{"compound": "Sc5HfN6", "space_group": "C2/m", "system": "(010) slab, slab thickness = 4.7 Å", "method": "r2SCAN", "density of electronic states g(E) within roughly 0.2 eV on either side of the Fermi level [states/eV per atom]": 0.223}
{"compound": "Fe4Co", "space_group": "Fmmm", "system": "(010) surface, 7.9 Å film", "method": "HSE06", "density of electronic states g(E) within roughly 0.2 eV on either side of the Fermi level [states/eV per atom]": 0.409, "spin polarization P close to the Fermi level [%]": -40.50, "highest spin magnetic moment among all atomic sites [μB]": 3.184}
{"compound": "Sn3CuO4", "space_group": "Amm2", "system": "two-dimensional (2D) nanosheet, 1 monolayer", "method": "rVV10", "density of electronic states g(E) within roughly 0.2 eV on either side of the Fermi level [states/eV per atom]": 0.104}
{"compound": "Mg3La2Pd2", "space_group": "C2/m", "system": "(100) slab, slab thickness = 4.8 Å", "method": "rev-vdW-DF2", "density of electronic states g(E) within roughly 0.2 eV on either side of the Fermi level [states/eV per atom]": 0.955}